Calculations on the 193Ir Mössbauer spectrum of monoclinic Au3 Ir1 Sr6 [P2₁/c] with r²SCAN yield an isomeric shift of iridium referred to Ir metal of 2.88 mm/s.
With HSE06, we obtain for monoclinic Ag1 F6 Pd2 [C2/m] a theoretical Eg^dir of 1.66 eV.
With r²SCAN, we obtain for narsarsukite (Na₂TiSi₄O₁₁) a ΔE(VB1–VB2) of 0.00 eV.
With r²SCAN, we obtain for orthorhombic Ga1 La1 Mg2 N1 [Cmcm] an average imaginary part of the interband relative permittivity (800–2500 nm) of 15.
With r2SCAN+rVV10, we obtain for tetragonal Si1 Te1 Zr1 [P4/nmm] a density of electronic states at εF of 0.21 per eV per atom.
With r²SCAN, we obtain for tetragonal Mn1 Ni2 V1 [P4/mmm] a saturation magnetic polarisation Js of 0.46 T and a spin polarisation P(EF) of -84 %.
With r2SCAN+U, we obtain for triclinic In2 O6 V1 Zn1 [P1] a total magnetic moment per atom of 0.1 μ_B/atom.
With r²SCAN, we obtain for LaNiRhB2C [I-4m2] an ε1 at 633 nm of 4.0 and an imaginary part of the dielectric constant at a wavelength of 633 nm of 19.
Calculations on triclinic Co2 Mn1 O6 Pa1 [P1] with r2SCAN+U yield a volume per atom of 12 Å^3/atom.
Calculations on monoclinic Sb1 Se3 Sn2 Y6 [C2/m] with r2SCAN+rVV10 yield a theoretical Eg of 0.0 eV.
With r²SCAN, we obtain for AcSnRuO6 [P-31c] a maximum integrated spin magnetization within an atomic sphere of 1.60 Bohr magnetons.
With r2SCAN+rVV10, we obtain for Bi2Po2S [R-3m] a hole effective mass in the ab plane of 0.18 m0 and a hole effective mass along c of 0.10 m0.
With r²SCAN, we obtain for tetragonal Co1 Sn3 Y1 [I4mm] a plasma frequency ωp of 2.99 eV, a Fermi velocity vF (rms) of 4.82 ×10⁵ m/s, a ρλ of 29.0 ×10⁻¹⁶ Ω m², a minimum plasma energy ħω_p of 2.67 eV, a highest plasma frequency ωp in any direction of 3.14 eV and an electrical resistivity times electron mean free path (ρ·λ) for transport along the best axis of 28.7 ×10⁻¹⁶ Ω m².
With r²SCAN, we obtain for trigonal O8 Rb3 Sc1 V2 [P3̄m1] an in-plane (ab) electron effective mass of 1.2 m0 and a me* along c of 3.8 m0.
Calculations on orthorhombic La1 Pt1 Rh1 Y1 [Amm2] with r²SCAN yield a density of states at the Fermi energy including spin-orbit interaction of 0.57 per eV per atom and an E_coh (SOC) of 5.61 eV/atom.
Calculations on monoclinic Ba2 Mg1 O8 P2 [P2₁/c] with r²SCAN yield a ρ of 4.26 g/cm3.